Calculated properties

Calculations on ScI3 in R-3 (+3% biaxial strain in the (0001) plane, other dimensions held) with rVV10 (remark: without LO-TO splitting) yield a highest phonon wavenumber at q = 0 (without LO–TO splitting) of 232 cm^-1. Calculations on Ge4STe3 in R-3m with MGGAC yield a calculated smallest direct gap of 0.197 eV. With MACE-MPA-0 (machine-learned potential), we obtain for CsPbTlCl6 in P312 (-1% biaxial strain in the (11-20) plane) a strain energy of 0.358 meV atom⁻¹ and a mean in-plane stress (negative in compression) of -0.129 GPa. Calculations on TiSiO4 in I-4 (-1.5% biaxial strain in the (001) plane) with MS-B86bl yield a strain energy of 1.685 meV atom⁻¹ and a mean in-plane stress (negative in compression) of -0.491 GPa. With HSE06, we obtain for HfRb2Cl6 in R-3 an average volume per atom of 30.5 A^3/atom. With r2SCAN+D3(BJ)-ATM, we obtain for BiTi2NaO6 in R3 a static relative permittivity of 76.8. As measured, Bi0.5Na0.5TiO3 (alloy, R3c) has a static permittivity of 302.6 (ceramic, at 1 kHz). Calculations on ordered Al0.5In0.5O in I4mm (-1% uniaxial strain along [110]) with r2SCAN yield a mean ε_trans of 0.163 %. With PBEsol, we obtain for IrTi5 in Cmmm a DOS within ~0.2 eV of EF of 1.357 states/eV per atom, a polycrystalline shear modulus in the Voigt-Reuss-Hill approximation of 53.76 GPa, a polycrystalline Young's modulus (Hill) of 143.7 GPa, a Poisson's ratio νH in the Hill approximation of 0.337, a longitudinal sound velocity vl (polycrystalline) of 5.359 km s⁻¹ and a S-wave velocity of the polycrystalline material of 2.658 km s⁻¹. Calculations on CaCAs2 in R-3m with LDA yield a ΔHf of 0.35 eV per atom. With PBEsol, we obtain for Ni2SrP2 in I4/mmm a DOS within ~0.2 eV of EF of 0.630 states/eV per atom, a direction-averaged ωp of 4.634 eV, a ħω_p,ab of 5.119 eV, a Drude ħω_p (c-axis component) of 3.468 eV, a (ρλ)_avg over directions of 10.86 10⁻¹⁶ Ω m² and a product of resistivity and electron mean free path in the ab plane of 8.794 10⁻¹⁶ Ω m². Calculations on Pt2Ru in C2/m with PBEsol yield a DOS within ~0.4 eV of EF of 1.315 states/eV per atom. With r2SCAN, we obtain for In4BAs5 in R3m (on the lattice of In4BSb5) a lowest optical-branch frequency at the BZ center (negative for an imaginary mode) of -88.23 cm^-1. Calculations on GaK4Br5 in I4 with PBEsol yield a static relative permittivity of 9.7. Calculations on Pb3SnSTe3 in R3m with PBEsol yield a polycrystalline shear modulus in the Voigt-Reuss-Hill approximation of 28.79 GPa, a polycrystalline Young's modulus (Hill) of 72.11 GPa, a C11 of 85.53 GPa, a C12 of 23.61 GPa and a C13 of 37.41 GPa. Calculations on SnGeSi in P3m1 (-1% biaxial strain in the (0001) plane) with HSE06 yield an average volume per atom of 25.3 A^3/atom. With PBEsol, we obtain for AlZn2AgS3O in Cm a polycrystalline shear modulus in the Voigt-Reuss-Hill approximation of 27.09 GPa, a polycrystalline Young's modulus (Hill) of 73.21 GPa, an ω_max(Γ) of the simulation cell of 670.0 cm^-1, an E_mix (ref. AgZn2AlS4 and AgZn2AlO4, both I-42m) of 35.58 meV atom⁻¹, a Poisson's ratio νH in the Hill approximation of 0.351 and a longitudinal sound velocity vl (polycrystalline) of 5.163 km s⁻¹.